formula & space group & method & energy of formation [eV per atom] \\
\hline
RhSbTeO₆ & P2₁ & r²SCAN+rVV10 & -1.25 \\
BeB₂C₂ & Pnnm & r2SCAN meta-GGA & 0.11 \\